MACE-MPA-0 (machine-learned potential) run on Sn4Ge9Si3 (P3m1) finished: B0 = 64 GPa
LDA+SOC run on hexagonal WMoSe4 (P-6m2) finished: B0 = 54 GPa
PET-OMAD-S (machine-learned potential) run on monoclinic Hg3ZnSe2Te2 (Cm) finished: B0 = 47 GPa
PBE+D3 run on tetragonal BiAsF10 (P4/m) finished: B0 = 22 GPa
PBEsol run on half-Heusler ScPtSb (F-43m) finished: B0 = 125 GPa
PBEsol run on cubic Na8Se3S (Pm-3m) finished: B0 = 27 GPa
MACE-MPA-0 (machine-learned potential) run on Y2ScAl5N8 (P1) finished: B0 = 81 GPa
PET-MAD-S 1.6+D3(BJ) (machine-learned potential) run on In4TeSeS2 (Cm) finished: B0 = 26 GPa